Calculated properties

TiMoC2 in P63/mmc, #194 was studied in r²SCAN, where its modulus of elasticity in shear equals 222 GPa and its E equals 538 GPa.

Within r²SCAN+rVV10, SbAsO5 in C2, #5 is found to have a modulus of elasticity in shear of 93 GPa and an E of 232 GPa.

Within r²SCAN+rVV10, BaLuYSn2Se in Pmmn, #59 is found to have a modulus of elasticity in shear of 28 GPa and an E of 74 GPa.

scheelite-type BaMoO4 in I41/a, #88 was studied in r²SCAN, where its modulus of elasticity in shear equals 26 GPa and its E equals 68 GPa.

RaPd5 in P6/mmm, #191 was studied in PBEsol, where its modulus of elasticity in shear equals 44 GPa and its E equals 117 GPa.

Within r²SCAN, RaSiC3 in P6/mmm, #191 is found to have a modulus of elasticity in shear of 49 GPa and an E of 126 GPa.

Within r²SCAN, Ni3Zn in Pm-3m, #221 is found to have a modulus of elasticity in shear of 77 GPa and an E of 203 GPa.

Within r²SCAN, FeRhAl2 in I4/mmm, #139 is found to have a modulus of elasticity in shear of 93 GPa and an E of 236 GPa.

Mn2InSbO6 in P-1, #2 was studied in r²SCAN+U, where its modulus of elasticity in shear equals 50 GPa and its E equals 131 GPa.

MoCrAl3Si in C2, #5 was studied in r²SCAN, where its modulus of elasticity in shear equals 69 GPa and its E equals 178 GPa.

Within r²SCAN, Sm5Ag8In3 in Pm-3m, #221 is found to have a modulus of elasticity in shear of 14 GPa and an E of 40 GPa.

KBaTi4Si8O24 in C2/m, #12 was studied in r²SCAN, where its modulus of elasticity in shear equals 38 GPa and its E equals 98 GPa.

RbCu3Al4O8 in R-3m, #166 was studied in r²SCAN, where its modulus of elasticity in shear equals 85 GPa and its E equals 218 GPa.

NaLiLa7Co4Zn4B4 in I4mm, #107 was studied in r²SCAN+rVV10, where its modulus of elasticity in shear equals 31 GPa and its E equals 76 GPa.

Within r²SCAN, ThAgAsO in R-3m, #166 is found to have a modulus of elasticity in shear of 50 GPa and an E of 130 GPa.

MgAl2Si10O24 in P1, #1 was studied in PBEsol, where its modulus of elasticity in shear equals 14 GPa and its E equals 38 GPa.